Calculations on ZnCdO2 [P3m1] (ε_biax = +0.5% in the (0001) plane) with MACE-MPA-0 (machine-learned potential) yield a volume per atom of 15 Å³/atom.

Calculations on Ni3Mn [Pm-3m] (at the lattice parameters of MnPt3) with GGA-PBE yield a magnetic moment per atom of 1.4 Bohr magnetons per atom. Measurements on unstrained Ni3Mn (phase not stated) find a saturation moment per atom of 1.02 μB.

With GGA-PBE, we obtain for ZrAl2PbO6 [I-42m] a theoretical minimum direct energy gap of 2.873 eV.

With GGA-PBE, we obtain for PbNa2NP [P4/mmm] an E_form of 0.3 eV/atom.

With HSE03, we obtain for BiCuF4 [R-3m] (at 2.5 GPa) a theoretical energy gap of 2.3 eV.

Calculations on a sheet of NbWReS6 (+3.6% biaxial strain in its plane) with PET-OMAD-S+D3(BJ) (machine-learned potential) yield a total energy per atom referenced to zero strain of 33.96 meV per atom and an average in-plane stress (tensile positive) of 4.975 N/m.

Calculations on a 2D sheet of GeS (ε_biax = +2% in plane) with rVV10 yield a total energy per atom referenced to zero strain of 5.078 meV per atom and an average in-plane stress (tensile positive) of 0.947 N/m.

With DFT-LDA, we obtain for Fe3Co4Pd5 [Pmmm] a magnetic moment per atom of 1.5 Bohr magnetons per atom.